Simulation summary

crystal  case  functional  remark  result
the gas-phase protolysis Rh(CH2CHCH2)(CO)2 + HCOOH → Rh(HCOO)(CO)2 + CH3CHCH2  -  ωB97X-D3(BJ)  -  entropy of reaction at 298 K and 1 bar 3.7 J/(mol K); ΣZPE(products) − ΣZPE(reactants) -0.9 kJ/mol
1,3-dimethylimidazol-2-ylidene adsorbed on bare RuO2(110)  coverage 0.85 per nm², intact  vdW-DF2  the same calculation in r2SCAN+rVV10 missed its lab check  E<sub>ad</sub> (negative values indicate attraction to the surface) -2.55 eV